Si solute at the Σ5(210)[001] STGB in fcc Ir, one solute per 0.83 nm² of boundary area | DFT-r2SCAN (remark: not checked against measurements; the fracture surfaces are metastable) | FS segregation energy with the solute in its most stable site on either fracture surface, substitutional site in bulk Ir as zero (negative = bound): -1.97 eV
indium at the coincidence-lattice interface of iridium (111) with the titanium-terminated (111) face of TiN, 1 solute per 1.02 nm², 16:13 surface unit cell match, twist angle 13.9°, TiN strain 0.8% and 0.8% | DFT-r2SCAN (remark: not checked against measurements; an idealized interface, with no sites tried inside the TiN; the conductor would break within itself first) | fracture-surface segregation energy of a solute from a substitutional site in bulk Ir to the TiN fracture surface, negative if bound: -1.01 eV